DFT results

VASP (PBE, full mesh) run on Se in a 1.9 µm thick Si layer doped to 2 × 10¹⁴ cm⁻³ finished: log10 of the dark current = -16.6 A/cm²